First-principles data

Formula  Method  Remark  κ at room temperature in the Allen-Feldman model [W/m-K]  Coefficient of thermal diffusivity at room temperature [mm²/s]
amorphous (HfO2)0.66(ZrO2)0.34  r2SCAN+rVV10  a learned potential made the glass; this method failed its lab check; its conductivities tend to be low  0.873  0.347
amorphous (SiO2)0.974(B2O3)0.026  r2SCAN+rVV10  a learned potential made the glass; this method failed its lab check; its conductivities tend to be low  0.954  0.578
amorphous Zn46Ga35Sn19 oxide  r2SCAN+rVV10  a learned potential made the glass; this method failed its lab check; its conductivities tend to be low  0.834  0.317
amorphous Al65P24B11 oxide  r2SCAN+rVV10  a learned potential made the glass; this method failed its lab check; its conductivities tend to be low  0.994  0.469
amorphous Si44C26H24O6 at 2.116 g/cm³  r2SCAN+rVV10  a learned potential made the glass; this method failed its lab check; its conductivities tend to be low  0.625  0.357
amorphous Ge35As28Se37  r2SCAN+rVV10  a learned potential made the glass; this method failed its lab check; its conductivities tend to be low  0.182  0.122
amorphous Si0.68Mg0.32O0.705N0.65  r2SCAN+rVV10  a learned potential made the glass; this method failed its lab check; its conductivities tend to be low  1.20  0.547
amorphous Si39C48N13 (at.%, ρ = 2.506 g/cm³)  r2SCAN+rVV10  a learned potential made the glass; this method failed its lab check; its conductivities tend to be low  1.16  0.596
amorphous Sn77Zn23 oxide  r2SCAN+rVV10  a learned potential made the glass; this method failed its lab check; its conductivities tend to be low  0.810  0.323
amorphous Sb55Te35Se10  r2SCAN+rVV10  a learned potential made the glass; this method failed its lab check; its conductivities tend to be low  0.163  0.135
amorphous Si60B27N13 (at.%, ρ = 2.103 g/cm³)  r2SCAN+rVV10  a learned potential made the glass; this method failed its lab check; its conductivities tend to be low  0.703  0.414
amorphous (Ta2O5)0.433(HfO2)0.425(Al2O3)0.142  r2SCAN+rVV10  a learned potential made the glass; this method failed its lab check; its conductivities tend to be low  0.720  0.309